Computed values

r²SCAN predicts that CTiZr [F$\bar{4}$3m] has a crystallographic density D$_{x}$ of 5.38 g/cm3, an energy relative to competing phases of 52 meV atom⁻¹, a cohesion energy of 6.69 eV per atom and a DOS at the Fermi level of 0.32 per eV per atom.
r²SCAN predicts that BaBi$_{4}$CsO$_{18}$Rb$_{5}$Zr$_{4}$ [P2/m] has an elongation of the Wulff shape of 1.07, an equilibrium morphology flatness of 8.19 and an area fraction of the dominant facet family in the Wulff shape of 80 %.
r²SCAN gives ErPd₃Ge₂ (erbium palladium germanide) [C2/m, monoclinic] an average volume per atom of 17.3 Å3/atom.
r²SCAN predicts that AgAu$_{9}$Cu$_{12}$Pd$_{2}$ [P4mm] has an average volume per atom of 14.3 Å3/atom.
Experiment gives CrFe2O4 (spinel, Fd-3m) a saturation moment per atom of 0.343 μB. r2SCAN+U predicts that CrFe$_{2}$O$_{4}$ [Imma] has a total magnetic moment per atom of 0.29 μ_B/atom.
r2SCAN+rVV10 gives GaIrMg$_{2}$ [F$\bar{4}$3m] an E$_{form}$ of -0.33 eV per atom.
r2SCAN+rVV10 gives Al$_{2}$AsBeSbTe [P3m1] a total magnetic moment per atom of 0.00 μ_B/atom.
r²SCAN gives Ge$_{2}$Pd$_{4}$Si$_{2}$Zr$_{3}$ [Immm] a crystallographic density D$_{x}$ of 8.23 g/cm3, a cohesion energy of 5.49 eV per atom and a DOS at the Fermi level of 0.151 per eV per atom.
r²SCAN predicts that AgNdO$_{2}$ [R$\bar{3}$m] has a shear modulus of 25 GPa and an elastic modulus of 70 GPa.
r2SCAN+rVV10 gives Bi$_{5}$CsZr$_{3}$ [P6/mmm] an E$_{form}$ of -0.42 eV per atom.
RPBE gives the (0001) surface plane of BErNi$_{4}$ [P6/mmm] an E$_{ads}$(C) from RPBE of 1.86 eV.
DD-RSH-CAM gives BNa$_{3}$O$_{3}$ [P2$_{1}$/c] a computed DD-RSH-CAM direct–fundamental gap difference E$_{g}$,dir − E$_{g}$ of 0.09 eV.